Computed values

crystal & space group & case & method & computed smallest direct gap [eV] & measured \\
\hline
Mg$_2$SiO$_4$ & #122 & at 3 GPa & r2SCAN meta-GGA & 5.876 & Mg2SiO4 (forsterite, Pnma) at ambient pressure: optical gap 7.5 eV (single crystal, onset of absorption, possibly excitonic, band gap may be higher, optical transmission) \\